We ran r2SCAN+rVV10 on rev-vdW-DF2 geometries on an ordered monolayer of the thiol C6H6S (R-SH → RS* + H*, R = phenyl, H* on a surface anion) on clean rutile SnO2(110) (2.33 molecules/nm², 1 per cell) (remark: not checked against measurements; sensitive to the slab's thickness) and found that its reaction energy per molecule (from the uncoated surface and the gas, negative if favourable) is -2.55 eV.

We ran harmonic transition-state theory on optB88-vdW//rev-vdW-DF2 on Rh(acac)(CO)2* → Rh(acac)(CO)* + CO* on Rh(211) (O precoverage 7.9 nm⁻²) (1.78 nm² cell, acac: acetylacetonate) (remark: the same calculation in rev-vdW-DF2 missed its lab check on clean surfaces' barriers; may be too fast, as any rise to the separated fragments isn't counted) and found that its log10 of the reaction probability per collision from the gas (300 °C, if the layer doesn't block it) is -0.4.

When a Zn atom (with a share of the trapped electrons; neighbours O at 1.89, 1.98 and 2.48 Å; nearest metal Ga at 2.30 Å; 4.29 Å from the defect) at an O vacancy holding one H (charge -1; as H on metal; the missing O was bonded to 3 Ga; nearest metals Ga at 1.5 Å, Ga at 2.0 Å, Zn at 2.7 Å, Ga at 2.8 Å and Zn at 3.4 Å) in amorphous Ga-Zn oxide (Ga:Zn = 2:1) is calculated with r²SCAN (remark: such values missed their lab check; a learned potential made the glass; metals trap two of the electrons; the sign means little, as η is near 1), the quadrupole coupling C_Q of ⁶⁷Zn is 42.2 MHz and the field-gradient asymmetry η is 1.

When an O atom (bonded to 2 In and 1 Zn at 1.98 to 2.15 Å) in amorphous InGaZnO_x (In/Ga/Zn molar ratio 2/1/3) (pristine structure from quench run 4) is calculated with LAK on r2SCAN geometries (remark: such values missed their lab check; a learned potential made the glass), the quadrupole coupling C_Q of ¹⁷O is -3.40 MHz.

When the gas-phase ligand exchange Ni(acac)2 + SiCl4 → Ni(acac)Cl + SiCl3OC(CH3)(CHC(CH3)(O)) (acac: acetylacetonate) is calculated with transition-state theory with Eckart tunneling on PBE0-D3(BJ)//ωB97X-D3(BJ) (remark: not checked against measurements; a ground state's spin is unsure; overstated, as the saddle lies below the reactants), the log10 of the rate constant in cm³ molecule⁻¹ s⁻¹ (100 °C, high-pressure limit) is -17.4, the log10 of the rate constant in cm³ molecule⁻¹ s⁻¹ (200 °C, high-pressure limit) is -17.1, the log10 of the rate constant in cm³ molecule⁻¹ s⁻¹ (300 °C, high-pressure limit) is -16.9 and the log10 of the rate constant in cm³ molecule⁻¹ s⁻¹ (400 °C, high-pressure limit) is -16.7.

We ran RPBE ΔSCF on r2SCAN+rVV10 geometries on a Cl atom (bonded to Si) of intact adsorbed SiH3Cl on adsorbate-free Mo(110) (coverage 0.89 × 10¹⁴ cm⁻²) (remark: its lab check passed, but had no case like this; at best metastable, as a reacted form is lower) and found that its core-level Cl 2p3/2 binding energy (from the Fermi level, calibrated to one measured line) is 199.36 eV.

When a single Ta adatom on Ru(0001) under 3% of biaxial tension is calculated with transition-state theory on RPBE with r2SCAN+rVV10's prefactor (remark: not checked against measurements), the rate per path of hopping in the easiest direction (25 °C) is 21000 s⁻¹, the rate per path of hopping in the easiest direction (100 °C) is 850000 s⁻¹, the rate per path of hopping in the easiest direction (250 °C) is 5.8e+07 s⁻¹ and the rate per path of hopping in the easiest direction (400 °C) is 6e+08 s⁻¹.

We ran GGA-PBEsol on the band of the skeletal bend at CH bonded to two C and Ru (mixed with the antisymmetric Ru-C stretch of CH bonded to two C and Ru; 2 modes per cell) at the reacting site after the step O-H* + RuCp2 → O-Ru(C5H5)* + CpH on hydroxylated (-111) surface of monoclinic HfO2 with 2.3 terminal OH/nm² and 2.3 bridging OH/nm² (lateral cell size 1.3 nm²) (remark: not checked against measurements; the product may have lower forms; rough, from few k-points) and found that its infrared intensity (per cell, summed over both in-plane directions) is 220 km/mol.

We ran r2SCAN+rVV10 on zirconium adatom on a free-standing trigonal-prismatic (2H) MoTe2 monolayer (remark: the same atoms are lower as another defect; not checked against measurements) and found that its binding energy of the free neutral atom to the sheet (positive if bound) is 2.16 eV.

When Si3Ge (P-4m2) with a substitutional Bi concentration of 3.8×10²⁰/cm³ (3.12% of Ge lattice sites) (atomically ordered alloy, neutral dopants on a regular lattice, r2SCAN cell of the dopant-free crystal, SOC off) is calculated with LAK on r2SCAN geometries (remark: not checked against measurements), the Fermi level above the conduction band edge (undoped host with as many electrons in rigid bands) is 0.268 eV and the density of states at the Fermi level (undoped host with as many electrons in rigid bands) is 3.2e+21 per eV per cm³.

We ran HSE on a Zn substitutional on Ge (Zn(Ge)) in argutite (GeO2) (charge +1, spin 3/2, about C2h symmetry, nucleus: O with 3 Ge at 1.87 to 1.92 Å, 2.54 Å from the atom with the most spin, mean of 4 alike) and found that its net p spin on the atom (in its PAW sphere) is 0.029 electrons.

We ran PBEsol on r2SCAN geometries on an B atom occupying an Zr site in amorphous ZrB2 (mean value over the sites sampled) (remark: not checked against measurements; a learned potential made the glass) and found that its substitution energy (against bulk B and bulk Zr) is 3.77 eV.